We ran r2SCAN on the (111) facet of AlLi3O3 (C2221) and found that its surface formation energy is 1.03 J m-2.
We ran r2SCAN on the (001) facet of Ir2Co (Immm) and found that its surface formation energy is 2.69 J m-2.
When the (001) facet of Ta3La3N8 (P21/c) is calculated with r2SCAN, the surface formation energy is 1.24 J m-2.
When the (10-10) facet of IrRe3ZrY (P63mc) is calculated with r2SCAN, the surface formation energy is 2.62 J m-2.